First-principles data

formula  case  functional  remark  result
O-doped Σ13 (431)[$\bar{1}$11] symmetric tilt grain boundary in fcc Cu  substitutional solute on the Cu sublattice at the boundary plane, 0.98 nm²/solute  r²SCAN  this method missed its lab check  segregation energy relative to an interstitial site in bulk Cu (negative = favorable segregation) -1.21 eV
O at the Cu(111)/Ta-terminated rock-salt TaN(111) coincidence interface  interfacial solute density of one atom per 0.72 nm², 13:9 surface cells in coincidence at 13.9°, TaN side strained by -2.3% and -2.3%  r²SCAN  not checked against measurements; an idealized interface, with no sites tried inside the TaN; the partner has distorted  segregation energy from interstitial solution in bulk copper to the energetically most favourable site (negative if bound) -2.95 eV